- gas-phase dissociative electron attachment e⁻ + Ta(tBu)Cl4 → TaCl4⁻ + tBu: ωB97M-V//ωB97X-D3(BJ) (remark: not checked against measurements; a ground state's spin is unsure) 0 K thermochemical limit for the reaction -0.09 eV
- (101) surface of α-cristobalite SiO2 with a single-silanol density of 4.9 nm⁻², N atom (in C12H34N4Zr; bonded to H, 2 C and Zr) of reacted Zr(NEtMe)4 (turned into C12H34N4Zr (with H2 from the slab, on O)), surface coverage 0.61 nm⁻²: PBEsol ΔSCF on r2SCAN+rVV10 geometries (remark: not checked against measurements; other products may be lower) N 1s CLS vs. N bonded to 2 C and Zr in gaseous tetrakis(ethylmethylamido)zirconium(IV) 2.84 eV
- CHCNCH(ads) on Ir(111): rev-vdW-DF2 (remark: this method missed its lab check) reaction energy to form it from the gases CH4, NH3 and H2 3.80 eV
- gaseous TaO(OMe)⁺, doublet, cation of: methoxooxotantalum: ωB97X-D3(BJ) E_ZPE 1.234 eV, lowest harmonic vibrational wavenumber 103 cm⁻¹, highest normal-mode frequency (harmonic) 3205 cm⁻¹
- loss of one O atom from adsorbed MoO2Cl2 to the Mo(110) surface, leaving MoOCl2* and O*, at an oxygen precoverage of 6.2 atoms per nm², surface cell area 1.12 nm²: RPBE//rev-vdW-DF2 (remark: the layer rearranges into a higher form than its reference, and a lower one may exist) transition-state energy relative to the gas-phase reactant -1.13 eV, transition-state energy relative to that on the clean surface, both referenced to the gas phase 1.68 eV
- baddeleyite-type hafnium oxide, vacancy on the O sublattice next to a vacancy on the O sublattice (V_O–V_O), charge -3, spin 1/2, on the O site with 4 Hf at a mean 2.20 Å and the O site with 4 Hf at a mean 2.20 Å, about Ci symmetry, nucleus: O with 3 Hf at 2.03 to 2.12 Å, 5.14 Å from the atom with the most spin, mean of 2 alike: r2SCAN on HSE06 geometries (remark: in a test radical the isotropic part was over 25% off the all-electron value) isotropic part of the ¹⁷O hyperfine tensor -3.07 MHz, ¹⁷O axial hyperfine parameter b with A∥ = a + 2b -0.65 MHz
- amorphous Si3N4 with 4.3 NH2 and 4.3 NH per nm², reaction N-H* + HfCp2Me2 → N-Hf(C5H5)2Me* + CH4 (HfCp2Me2 = bis(cyclopentadienyl)dimethylhafnium) at a full inhibitor layer of acetylacetone (enol) (bound by Hacac + NH2* → C5H7O2* + NH3; 3.4 per nm²), less one molecule per cell,, 1.16 nm² cell, gas at 10 Pa: transition-state theory on HSE06-D3(BJ)//r2SCAN+rVV10 (remark: not checked against measurements; its edge-sharing tetrahedra may be unusually reactive; one patch of a glass that a learned potential made; the slab has a lower form; with estimated vibrations) Arrhenius activation energy Ea with the adsorbed state as initial state, T = 250 °C 2.76 eV, base-10 logarithm of the unimolecular rate constant from the adsorbed state in s⁻¹ at 250 °C -15.7, base-10 logarithm of the reverse rate coefficient in s⁻¹ at 250 °C -3.0, log10 of the reactive sticking probability at 250 °C -26.9
- SiH3 adsorbed on the clean NiAl(110) surface, non-dissociative adsorption, θ = 1.08 nm⁻²: r2SCAN+rVV10 (remark: this method missed its lab check) adsorption energy (negative if bound) -2.77 eV
- 4H-silicon carbide (#186), Se substitutional on C (Se_C), 4H, hex. C site, net charge +2, excl. free-carrier scattering, orientation avg.: r2SCAN + T-matrix and Boltzmann transport (remark: this method missed its lab check on dopants that give free carriers; the defect's scattering is probably a little low) 300 K lattice thermal conductivity at a defect density of 1E17 cm-3 426 W m-1 K-1, kL (300 K, defect conc. 1e18 cm⁻³) 408 W m-1 K-1, 300 K lattice thermal conductivity at a defect density of 1E19 cm-3 326 W m-1 K-1, phonon thermal conductivity at 300 K and a defect density of 1 × 10²⁰ cm⁻³ 178 W m-1 K-1
- reaction cyclo[CH2CH2CH2CH2CH2]* → cyclo[CH2CH2CH2CH2CH]* + H* on Al-terminated γ-TiAl(110): rev-vdW-DF2 stretched C-H bond length in the TS geometry (bond breaking) 1.63 Å, ν‡ (magnitude of the imaginary frequency, fixed slab) 1291 cm⁻¹, Q_ads^TS (Bader, net) -0.80 e, ZPE correction to the forward barrier -0.18 eV
- Si0.5Ge0.5(100)-(2×1) with one H per dimer atom, after F substitution of 6.5 H per nm², reaction H(surface) + HF(g) → F(surface) + H2(g), 1.23 nm² surface cell: HSE06//r2SCAN+rVV10 (remark: r2SCAN+rVV10 missed its lab check on metals; a rebuilt layer, which a real surface needn't reach; one random arrangement of the alloy) mean differential reaction energy over the range from zero to this coverage -0.59 eV, mean differential reaction energy over the coverage step from 4.9 per nm² to this coverage -0.46 eV
- gaseous SnCl3Br, name: bromotrichlorotin: ωB97X-D3(BJ) centre-to-ligand Sn–Cl distance 2.279 Å, Sn-Br internuclear distance 2.413 Å, θ(Br–Sn–Cl) 110 degrees, angle between two Sn–Cl bonds 109 degrees
- IGZO (#10), Sn substitutional on In next to a vacancy on the Ga sublattice (Sn_In–V_Ga), Ga and Zn ordered in rows, charge -1, spin 1/2, on the In site with 6 O at a mean 2.19 Å, about C1 symmetry, nucleus: O with 2 Ga at 1.90 to 1.91 Å and 1 Zn at 1.99 Å, 2.59 Å from the atom with the most spin: HSE06 hybrid DFT ¹⁷O HFC principal value Aii (lowest in magnitude) -0.17 MHz, intermediate-magnitude principal value of the ¹⁷O hyperfine tensor -0.48 MHz, oxygen-17 hyperfine interaction tensor eigenvalue farthest from zero -20.4 MHz, core correction A1c to the ¹⁷O Fermi-contact hyperfine coupling 5.14 MHz
- phosphosilicate glass (PSG) with P:Si = 1:8 (Si32P4O74 model), one Ne atom, bottleneck in one glass cell, saddle-point geometry, ring composition 9 Si + 1 P + 10 O, center-to-nearest-atom distance 2.15 Å in the unperturbed host, shortest contact r(Ne···O) = 2.46 Å: r2SCAN+rVV10 (remark: the glass is a bond-switching model) highest harmonic normal-mode frequency of the gas species with the glass network fixed 260 cm⁻¹, harmonic vibrational frequency of the guest's 2nd highest mode with the glass atoms frozen 120 cm⁻¹
- Ru(acac)2(CO) adsorbed on Ru(0001), acac: acetylacetonate: rev-vdW-DF2 net QTAIM charge on the adsorbate -1.10 e, ΔΦ upon adsorption (1 adsorbate per 1.59 nm²) -1.04 eV, highest harmonic wavenumber of the adsorbate 3061 cm⁻¹
- O-decorated interface (14.7 O/nm²) between two Si-terminated fluorite CoSi2(111) crystals, bottom layer first, close-packed rows kept parallel, leads in twinned orientation: r2SCAN meta-GGA (remark: this method missed its lab check; an idealized interface; the parted faces rebuild) separation energy per unit area at the weakest plane 1.29 J m⁻²
- O vacancy near the amorphous Al2O3/amorphous SiO2 interface, d_int = 2.1 Å (in a-Al2O3, from interface #1): TASK (remark: one site in one model; a metastable level in HSE06; the same calculation in HSE06 missed its lab check) Fermi level above the amorphous Al2O3 VBM at which charge states +1 and 0 have equal formation energy 2.82 eV
- acetylacetone (enol) adsorbed on hydroxylated wurtzite ZnO(10-10), with 3.0 terminal OH, 3.0 bridging OH and 3.0 H2O per nm², non-dissociative adsorption, θ = 0.75 nm⁻²: r2SCAN+rVV10 (remark: at best metastable, as a reacted form is lower in r2SCAN+rVV10) distortion energy of the surface on adsorption 0.07 eV, deformation energy of the adsorbate 0.02 eV, interaction energy between the deformed adsorbate and the deformed surface -0.82 eV, nonlocal correlation contribution to the adsorption energy (dispersion) -0.37 eV
- a free-standing (101) film of 6 cation layers cut from rutile (P42/mnm) TiO2, 2×1 cell, with 2 HF taken up on each face per 50 Å² cell: r2SCAN+rVV10 (remark: not checked against measurements; sensitive to the arrangement of H; the k-mesh can miss a band edge) electron affinity (EA) based on the bulk conduction band edge, averaged over the top and bottom surfaces 5.51 eV
- diamond-cubic Ge (Fd-3m), S on Ge's site, charge +1, 1 unpaired electron, no free-carrier scattering, 1e20 defects/cm³: r2SCAN + T-matrix and Boltzmann transport (remark: this method missed its lab check on dopants that give free carriers; leaves out scattering by the defect's spin or reorientation; sensitive to a small gap between the defect's levels) mean phonon-defect scattering rate at 0.5 THz (force-constant perturbation only) 0.23 ns⁻¹, mean phonon-defect scattering rate at 1 THz (force-constant perturbation only) 5.2 ns⁻¹, mean phonon-defect scattering rate at 1.5 THz (force-constant perturbation only) 57 ns⁻¹, mean phonon-defect scattering rate at 2 THz (force-constant perturbation only) 85 ns⁻¹, mean phonon-defect scattering rate at 3 THz (force-constant perturbation only) 43 ns⁻¹, mean phonon-defect scattering rate at 4 THz (force-constant perturbation only) 110 ns⁻¹
- Si(100)-(2×1), with one H on each dimer atom, Xe atom (no bond to the surface) of reacted XeF2 (split into Xe (with no bond to the surface) and 2 × F (on Si)), coverage 0.85 per nm²: r2SCAN+rVV10 (remark: other products may be lower) height relative to the topmost heavy atom of the surface before adsorption 3.4 Å
- O-doped zinc-blende Ga0.75Sc0.25N with 6.25% anion substitution and compensating cation vacancies on 2.08% of cation sites, 0 GPa, Ga35Sc12N45O3 quasirandom supercell, single configuration: HSE06 on r2SCAN+rVV10 geometries (remark: this method missed its lab check) theoretical bandgap (counting any defect levels) 2.76 eV
- amorphous In-Ga-Zn-O (In:Ga:Zn = 3:2:1), O atom (bonded to 3 Ga; 2.39 Å from the defect) at an O vacancy holding one H (charge -1; as H on metal; the missing O was bonded to 2 In and 2 Ga; nearest metals In at 2.0 Å, In at 2.3 Å, Ga at 2.3 Å, Ga at 2.3 Å and In at 2.9 Å): HSE06 on r2SCAN geometries (remark: such values missed their lab check; a learned potential made the glass; it may ionize in a larger cell; metals trap two of the electrons, and in HSE06 such forms are almost never as stable as charge +1) ¹⁷O quadrupolar coupling constant C_Q 5.51 MHz
- hydroxylated α-Al2O3(0001), with 15.3 bridging OH per nm², surface O atom (bonded to 2 H and 2 Al; donating 2 H bonds to O; level with the adsorbate-free surface's top heavy atom) beside intact adsorbed CF3COOH, coverage 0.73 per nm²: PBEsol ΔSCF on r2SCAN+rVV10 geometries (remark: its lab check passed, but had no case like this; partly dissociated, with a bond stretched by over 18%) BE(O 1s) relative to E_vac of the surface prior to adsorption (single-line experimental calibration) 536.56 eV, binding energy offset of the oxygen 1s photoemission peak from the substrate's own peak 2.22 eV